DFT results

Compound & Symmetry & Method & Remark & Result \\
\hline
FeZnO₂ & Pna2₁, #33 & PBE+U & - & largest atomic moment 3.26 μB; magnetisation 0.00 T; lead of parallel spins over the best other order -36 meV per magnetic atom \\
Re₂EuSi₂ & I4/mmm, #139 & r²SCAN & - & largest atomic moment 6.69 μB; magnetisation 0.88 T; size of the spin polarisation at Fermi level 26 %; lead of parallel spins over the best other order 29 meV per magnetic atom \\
IrRb₂Cl₆ & Fm3̄m, #225 & r²SCAN+rVV10 & - & largest atomic moment 0.52 μB; magnetisation 0.05 T; size of the spin polarisation at Fermi level 100 %; lead of parallel spins over the best other order 28 meV per magnetic atom \\
Mn₃Na₂F₁₂ & Cmm2, #35 & r²SCAN+U & the magnetic order is undecided & largest atomic moment 4.09 μB; magnetisation 0.58 T; lead of parallel spins over the best other order 0.0 meV per magnetic atom \\
PdCo₂Mn₂Sb & P3̄m1, #164 & r²SCAN & - & largest atomic moment 3.83 μB; magnetisation 1.52 T; size of the spin polarisation at Fermi level 100 %; lead of parallel spins over the best other order 74 meV per magnetic atom \\
CoHfCl6 & P-31c & r²SCAN+U+rVV10 & - & largest atomic moment 2.67 μB; magnetisation 0.00 T; lead of parallel spins over the best other order -1 meV per magnetic atom \\
LuCo2Sn & Fm-3m & r²SCAN & - & largest atomic moment 1.39 μB; magnetisation 0.00 T; size of the spin polarisation at Fermi level 0.0 %; lead of parallel spins over the best other order -92 meV per magnetic atom \\
MnCsF₆ & Pa3̄, #205 & r²SCAN+U & the magnetic order is undecided & largest atomic moment 1.81 μB; magnetisation 0.17 T; lead of parallel spins over the best other order 1 meV per magnetic atom \\
NaLiOs2O6 & Pc & r²SCAN & - & largest atomic moment 1.04 μB; magnetisation 0.00 T \\
GdHS & P6₃/mmc, #194 & GGA-PBE & - & largest atomic moment 6.76 μB; magnetisation 0.00 T; lead of parallel spins over the best other order -8 meV per magnetic atom \\
MnLi₂Cl₄ & I4/mmm, #139 & r²SCAN+U+rVV10 & - & largest atomic moment 4.44 μB; magnetisation 0.00 T; lead of parallel spins over the best other order -30 meV per magnetic atom \\
Cr₃AlO₆ & P2, #3 & r²SCAN+U & - & largest atomic moment 2.39 μB; magnetisation 0.00 T; lead of parallel spins over the best other order -47 meV per magnetic atom \\